First-principles data

WC (P-6m2), WC-type structure, in biaxial tension in (10-10), equal strains in the plane, free along its normal | r2SCAN (remark: past the first instability in r2SCAN) | lowest phonon frequency (over a small supercell's wavevectors without the translations, negative if imaginary, at 12% biaxial strain) 2.93 THz | lowest phonon frequency (over a small supercell's wavevectors without the translations, negative if imaginary, at 14% biaxial strain) -4.02 THz
GaSb (gallium antimonide) (F-43m, No. 216), [100] tensile deformation with full transverse and shear relaxation | r2SCAN | lowest phonon frequency (over a small supercell's wavevectors without the translations, negative if imaginary, at 25% tensile strain) 1.24 THz
NiGe (nickel germanide) (Pnma, No. 62), MnP-type phase, cell edges b < a < c, stretched along [001] with zero transverse and shear stresses | r2SCAN | lowest phonon frequency (over a small supercell's wavevectors without the translations, negative if imaginary, at 8.1% tensile strain) 0.51 THz
CoFe (equiatomic iron-cobalt) (Pm-3m, No. 221), [100] tensile deformation with full transverse and shear relaxation | PBEsol | lowest phonon frequency (over a small supercell's wavevectors without the translations, negative if imaginary, at 10% tensile strain) 1.80 THz
SiC (silicon carbide) (F-43m, No. 216), uniaxial tension along [100] superimposed on a constant hydrostatic pressure of 4 GPa, other stress components relaxed, stress and strain relative to the hydrostatic state | r2SCAN | lowest phonon frequency (over a small supercell's wavevectors without the translations, negative if imaginary, at 30% tensile strain) 5.70 THz
MgF2 (P42/mnm), rutile-type structure, in tension along [100], other stresses relaxed | r2SCAN | lowest phonon frequency (over a small supercell's wavevectors without the translations, negative if imaginary, at 22.5% tensile strain) 2.29 THz
ScN (scandium nitride) (Fm-3m, No. 225), [110] tensile deformation with full transverse and shear relaxation | r2SCAN | lowest phonon frequency (over a small supercell's wavevectors without the translations, negative if imaginary, at 5% tensile strain) 4.33 THz
SrF2 (strontium fluoride) (Fm-3m, No. 225), cubic fluorite phase, [110] tensile loading, zero lateral and shear stresses | r2SCAN (remark: past the first instability in r2SCAN) | lowest phonon frequency (over a small supercell's wavevectors without the translations, negative if imaginary, at 15% tensile strain) -1.19 THz | lowest phonon frequency (over a small supercell's wavevectors without the translations, negative if imaginary, at 17.5% tensile strain) -2.34 THz | lowest phonon frequency (over a small supercell's wavevectors without the translations, negative if imaginary, at 20% tensile strain) -2.98 THz